{"formula": "Na2Li2MoO4", "sg": "P-1", "xc": "r2SCAN+U", "total magnetic moment per atom [μB per atom]": 0.0}
{"formula": "RhMnV6", "sg": "Amm2", "xc": "r²SCAN", "total magnetic moment per atom [μB per atom]": 0.0}
{"formula": "Rb2KVF6", "sg": "C2/m", "xc": "r2SCAN+U", "total magnetic moment per atom [μB per atom]": 0.2}
{"formula": "CoAg2Ba2O2Se2", "sg": "I4/mmm", "xc": "r²SCAN", "total magnetic moment per atom [μB per atom]": 0.0}
{"formula": "Ru3Ra6O12Cl2", "sg": "P-3m1", "xc": "r²SCAN", "total magnetic moment per atom [μB per atom]": 0.0}
{"formula": "InNi7Ca2P3", "sg": "I-4m2", "xc": "r²SCAN", "total magnetic moment per atom [μB per atom]": 0.0}
{"formula": "Zr2CrNaF11", "sg": "C2/m", "xc": "r2SCAN+U", "total magnetic moment per atom [μB per atom]": 0.0}
{"formula": "VNpNaCl6", "sg": "P-31c", "xc": "r2SCAN+U+rVV10", "total magnetic moment per atom [μB per atom]": 0.0}